We ran DFT-r2SCAN on sinoite (Si2ON2) and found that its r2SCAN anisotropy ratio (max/min) of the lattice thermal conductivity κ_L at 300 K is 1.3 and its smallest principal value of the lattice thermal conductivity tensor at 300 K calculated with the r²SCAN functional is 76.11 W m-1 K-1.

We ran DFT-r2SCAN on Ba1 Cu2 O2 [No. 141] and found that its r2SCAN anisotropy ratio (max/min) of the lattice thermal conductivity κ_L at 300 K is 1.4, its smallest principal value of the lattice thermal conductivity tensor at 300 K calculated with the r²SCAN functional is 2.29 W m-1 K-1, its mean fractional phonon linewidth ⟨Γ/ω⟩ at T = 300 K from r²SCAN is 4.1 %, its lattice thermal conductivity along the most conductive direction at 300 K (BTE, r2SCAN) is 3.18 W m-1 K-1, its phonon mean free path at 50% cumulative lattice thermal conductivity at 300 K (BTE, r2SCAN) is 10.5 nm and its mean κ_lat at 300 K with no phonon–isotope scattering (r2SCAN phonon BTE) is 2.90 W m-1 K-1.

When Ca1 Cd1 F8 Na1 Y1 [No. 119] is calculated with DFT-r2SCAN, the r2SCAN anisotropy ratio (max/min) of the lattice thermal conductivity κ_L at 300 K is 1.1, the smallest principal value of the lattice thermal conductivity tensor at 300 K calculated with the r²SCAN functional is 3.13 W m-1 K-1, the mean phonon Γ/ω at 300 K (r2SCAN BTE) is 5.2 %, the lattice thermal conductivity along the most conductive direction at 300 K (BTE, r2SCAN) is 3.43 W m-1 K-1, the phonon mean free path at 50% cumulative lattice thermal conductivity at 300 K (BTE, r2SCAN) is 16.2 nm and the mean κ_lat at 300 K with no phonon–isotope scattering (r2SCAN phonon BTE) is 3.24 W m-1 K-1.

When LiP4 [C2/m] (temperature: 300) is calculated with DFT-r2SCAN, the r2SCAN anisotropy ratio (max/min) of the lattice thermal conductivity κ_L at 300 K is 9.6, the Wigner coherence term as a fraction of the total lattice thermal conductivity at 300 K (r2SCAN, Boltzmann transport) is 2 % and the four-phonon (4ph) share of scattering among the phonons responsible for heat transport at 300 K from the Peierls–Boltzmann equation in r2SCAN is 15 %.

We ran DFT-r2SCAN on Ca1 Li1 N1 [No. 62] and found that its r2SCAN anisotropy ratio (max/min) of the lattice thermal conductivity κ_L at 300 K is 1.7, its smallest principal value of the lattice thermal conductivity tensor at 300 K calculated with the r²SCAN functional is 6.90 W m-1 K-1, its mean fractional phonon linewidth ⟨Γ/ω⟩ at T = 300 K from r²SCAN is 2.0 %, its lattice thermal conductivity along the most conductive direction at 300 K (BTE, r2SCAN) is 11.90 W m-1 K-1, its phonon mean free path at 50% cumulative lattice thermal conductivity at 300 K (BTE, r2SCAN) is 24.3 nm and its mean κ_lat at 300 K with no phonon–isotope scattering (r2SCAN phonon BTE) is 9.17 W m-1 K-1.

When F1 In1 Na2 O2 [No. 59] is calculated with DFT-r2SCAN, the r2SCAN anisotropy ratio (max/min) of the lattice thermal conductivity κ_L at 300 K is 2.9, the smallest principal value of the lattice thermal conductivity tensor at 300 K calculated with the r²SCAN functional is 4.28 W m-1 K-1, the mean phonon Γ/ω at 300 K (r2SCAN BTE) is 2.3 %, the lattice thermal conductivity along the most conductive direction at 300 K (BTE, r2SCAN) is 12.35 W m-1 K-1, the phonon mean free path at 50% cumulative lattice thermal conductivity at 300 K (BTE, r2SCAN) is 26.4 nm and the mean κ_lat at 300 K with no phonon–isotope scattering (r2SCAN phonon BTE) is 8.19 W m-1 K-1.